formula; space group; case; theory; valence band maximum below the vacuum level [eV]
monoclinic Al1 B1 N2; Cm, no. 8; (0 1 0) surface plane, 4.1 Å film; DFT-PBEsol; 4.91